Computed values

gas-phase electron–RuO2I collision process yielding the RuOI⁺ fragment ion, a neutral O atom and 2 free electrons by PBE0-D3(BJ)//ωB97X-D3(BJ) (remark: not checked against measurements; a ground state's spin is unsure) => 0 K thermochemical threshold energy 13.72 eV
the gas-phase dissociative electron attachment e⁻ + Si(nBu)F2 → SiF2 + nBu⁻ by r2SCAN-D4//ωB97X-D3(BJ) (remark: not checked against measurements) => 0 K thermochemical threshold energy 1.96 eV